According to HSE06 hybrid DFT, Y2ZrP3 (I4/mmm) (remark: without LO-TO splitting) has a highest phonon wavenumber at q = 0 (without LO–TO splitting) of 340 cm⁻¹.
At the GGA-PBEsol level, YInCO (R-3m, No. 166) shows an elastic-constant Debye temperature T_D of 457.9 K.
At the AM05 level, YPt4CuGa2 (P4/mmm, No. 123) shows an electronic density of states near the Fermi level (within about 0.2 eV) of 0.415 states/eV per atom.
At the r2SCAN meta-GGA level, Ti4Mg3 (P6/mmm, No. 191) (lattice parameters set to Ti4Al3 values) shows an electronic density of states near the Fermi level (within about 0.2 eV) of 1.279 states/eV per atom.
According to r²SCAN+SOC, ReRh2 (Cmcm, No. 63) (under an applied pressure of 5 GPa) has an electronic density of states near the Fermi level (within about 0.2 eV) of 0.604 states/eV per atom.
According to GGA-PBEsol, Rb2TlKH4 (Cmmm, No. 65) has a polycrystalline transverse sound velocity of 1.669 km s⁻¹ and an elastic-constant Debye temperature T_D of 194.2 K.
At the r2SCAN meta-GGA level, MoCu (Pmmn, No. 59) shows a cell volume per atom of 13.9 A^3/atom.
According to MACE-MPA-0 (machine-learned potential), MgPbTi2O6 (Pmm2, No. 25) has a lowest zone-center optical phonon frequency (negative if imaginary) of 68.20 cm⁻¹.
At the optPBE-vdW level, Ba2Ga3Si (P-6m2, No. 187) shows a cell volume per atom of 28.4 A^3/atom.
According to PET-MAD-S 1.6 (machine-learned potential), ZnN6 (C2, No. 5) (uniaxially strained by +2% along [100]) has a cell volume per atom of 14.5 A^3/atom.
According to GGA-PBEsol, MgHg2Zn2Te5 (Imm2, No. 44) has a formation enthalpy of -0.36 eV/atom.
According to GGA-PBEsol, Ta3NbAs4 (C2, No. 5) has a formation enthalpy of -0.64 eV/atom.
According to revTPSS, Sn3Ge4C (P3m1, No. 156) (uniaxially strained by +1% along [0001]) (remark: doubtful) has an electronic density of states near the Fermi level (within about 0.2 eV) of 0.139 states/eV per atom.
At the HSE06 hybrid DFT level, BaAu2Ga2 (I4/mmm, No. 139) (uniaxially strained by +2.25% along [001]) shows a cell volume per atom of 23.7 A^3/atom.
At the GGA-PBEsol level, InScO3 (R3c, No. 161) shows a lowest zone-center optical phonon frequency (negative if imaginary) of 139.2 cm⁻¹, a ⟨ε_∞⟩ of 4.830, a Tr(κ_L)/3 at 300 K of 11.54 W/m·K, a basal-plane (⊥ c) lattice thermal conductivity at T = 300 K of 11.39 W/m·K, a κ_L along the c axis at 300 K of 11.83 W/m·K and an orientation-averaged phonon thermal conductivity at 300 K for isotopically pure material of 11.55 W/m·K.
According to GGA-PBEsol, Cs2RuBr2Cl4 (I4/mmm) has a bulk modulus of 12 GPa.
At the rVV10 level, diindium pentatelluride(I) shows a G_VRH of 9.28 GPa, an E_VRH of 24.25 GPa and a Hill-averaged Poisson ratio of 0.307.
According to r2SCAN meta-GGA, Cd2Mg3STe4 (R3m) has a formation enthalpy of -0.89 eV/atom.
At the PET-MAD-S 1.6 (machine-learned potential) level, Nb4TeS7 (P3m1, No. 156) (remark: doubtful: it includes the strain energy of another functional's geometry) shows a formation enthalpy of -1.12 eV/atom.
At the r2SCAN meta-GGA level, Sr2HgO2Br2 (C2/m, No. 12) (remark: doubtful: two programs disagree under PBEsol) shows a directional harmonic mean hole mass ⟨1/m_h*⟩⁻¹ of 2.630 m_0.
At the GGA-PBEsol level, In4Ga2NPSb4 (Pmm2, No. 25) shows an electronic density of states near the Fermi level (within about 0.4 eV) of 0.157 states/eV per atom and an ω_max(Γ) of the simulation cell of 483.6 cm⁻¹.
According to r2SCAN meta-GGA, PbAg2Se2 (P-3m1, No. 164) (remark: doubtful) has a ⟨ε_∞⟩ of 13.55 and a static refractive index n(0) averaged over directions of 3.681.
At the OFR2 level, CdZnHg2STe3 (Amm2) shows a cell volume per atom of 30.4 A^3/atom.
At the MACE-MPA-0 (machine-learned potential) level, ZnCd2O3 (Cc, No. 9) shows a bulk modulus of 103 GPa.
At the GGA-PBEsol level, InAlAsSb (Pmm2) (remark: without LO-TO splitting) shows a highest phonon wavenumber at q = 0 (without LO–TO splitting) of 331 cm⁻¹.
According to WC, CrCu3 (Pm-3m, No. 221) (remark: not the ground state; doubtful: it includes the strain energy of another functional's geometry) has a formation enthalpy of 0.25 eV/atom.
At the r2SCAN meta-GGA level, InBNP (P3m1, No. 156) (under an applied pressure of 2.5 GPa) shows a lowest zone-center optical phonon frequency (negative if imaginary) of 133.9 cm⁻¹.
According to MS-B86bl, RbBaSbCl6 (P312, No. 149) (remark: doubtful) has a directional harmonic mean hole mass ⟨1/m_h*⟩⁻¹ of 6.463 m_0.
At the GGA-PBEsol level, LiCu3 (Pm-3m) (+3.6% shear strain between [110] and [001]) shows a lowest zone-center optical phonon frequency (negative if imaginary) of 170.2 cm⁻¹.
According to r2SCAN meta-GGA, BaAl2O4 (P6322) (+1.8% shear strain between [1-100] and [0001]) (remark: without LO-TO splitting) has a highest phonon wavenumber at q = 0 (without LO–TO splitting) of 967 cm⁻¹.
At the WC level, In3Al3PN5 (P3m1) (remark: doubtful: it includes the strain energy of another functional's geometry) shows a formation enthalpy of -0.58 eV/atom.
According to HSE12s, Zr2Ti2SnSb (I4mm) (on the lattice of Zr2Ti2BiSb) has a calculated bandgap energy of 0.00 eV.